Simulation summary

Q: What does PBEsol (partly with r²SCAN force constants) + T-matrix and Boltzmann transport give for a Mn dopant on a C site in 3C-SiC (charge state +2, 3 unpaired electrons, off-site Mn resembling a vacancy-interstitial pair, free-carrier scattering neglected, defect concentration 1 × 10²⁰ cm⁻³) (remark: the same calculation in r2SCAN missed its lab check on dopants that give free carriers; the defect's scattering is probably a little low; leaves out scattering by the defect's spin or reorientation; from a small supercell, whose images affect the defect strongly)?
A: The ⟨τph-def⁻¹⟩ at 2 THz (IFC perturbation only) is 0.89 ns⁻¹, the ⟨τph-def⁻¹⟩ at 3 THz (IFC perturbation only) is 8.1 ns⁻¹, the ⟨τph-def⁻¹⟩ at 4 THz (IFC perturbation only) is 99 ns⁻¹, the ⟨τph-def⁻¹⟩ at 6 THz (IFC perturbation only) is 110 ns⁻¹, the ⟨τph-def⁻¹⟩ at 8 THz (IFC perturbation only) is 170 ns⁻¹ and the ⟨τph-def⁻¹⟩ at 12 THz (IFC perturbation only) is 160 ns⁻¹.